{"formula": "orthorhombic HfK2H2F4", "sg": "#38", "xc": "DFT-PBEsol", "remark": "doubtful: the cell and its end members may not have kept one structure", "excess enthalpy over a mechanical mixture of P-62m K2HfH6 and P-62m K2HfF6 [meV atom⁻¹]": 6.791}